Calculated properties

Experiment gives CaPd2As2 (I4/mmm) a = 4.299, c = 10.102 Å. We ran PBE on CaPd2As2 (space group #139) and found that its lattice constant a is 4.359 Å, its lattice constant c is 10.24 Å, its density is 6.873 g/cm³, its mean distance to the nearest neighbour is 2.679 Å and its shortest distance between two atoms is 2.491 Å.